Computed values

Within HSE06 (partly with r2SCAN force constants) + T-matrix and Boltzmann transport, Si-site In in 4H-silicon carbide (4H phase, 1×10²⁰ cm⁻³ defects on Si h sites, charge state -1, without free-carrier scattering, orientationally averaged) (remark: the same calculation in r2SCAN missed its lab check on dopants that give free carriers; from a small supercell, whose images affect the defect strongly) is found to have a lattice thermal conductivity at 300 K (with only the defect's mass change) of 181 W/(m K).
m-ZrO2 (P21/c) (epitaxial constraint: polar phase (111), biaxial strain -3%, orientation chosen by lowest energy for this phase) was studied in r2SCAN+rVV10, where its effective coordination number of Zr equals 6.6, its mean bond length of Zr equals 2.125 Å, its effective coordination number of O equals 3.3 and its mean bond length of O equals 2.125 Å.